{"compound": "TiSSe", "system": "2D sheet", "method": "GGA-PBEsol", "lattice constant a [Å]": 3.413, "mean distance to the nearest neighbour [Å]": 2.442, "height between the outermost atoms [Å]": 2.971, "mean distance from Ti to its 6 nearest neighbours [Å]": 2.470}
{"compound": "In5GaSe6", "system": "2D sheet", "method": "GGA-PBEsol", "remark": "doubtful", "ionization potential [eV]": 5.98}
{"compound": "InGaP2", "space_group": "P3m1", "system": "(11-20) surface, 6.1 Å film", "method": "HSE", "ionization potential [eV]": 5.95}
{"compound": "NbMo", "space_group": "Cmmm", "system": "(010) surface, 18.2 Å film", "method": "GGA-PBE", "calculated band gap [eV]": 0.00}
{"compound": "Nb", "system": "thin film exposing the (110) face, about 12 Å thick, with Mn for the outermost Nb", "method": "GGA-PBE", "work function [eV]": 3.54}
{"compound": "ilmenite-type CdSnO3", "system": "(0001) surface, 9.9 Å film", "method": "DFT-LDA", "surface energy [J/m²]": 0.74}
{"compound": "ordered TiVSi0.5Ge1.5", "space_group": "Fmm2, #42", "method": "TPSS", "remark": "doubtful: it includes the strain energy of another functional's geometry", "formation energy [eV per atom]": -0.39}
{"compound": "K2PtF6", "space_group": "P-3m1, #164", "observed": "a = 5.76, c = 4.64 Å (trigonal)", "method": "GGA-PBE", "lattice constant a [Å]": 5.900, "lattice constant c [Å]": 4.750}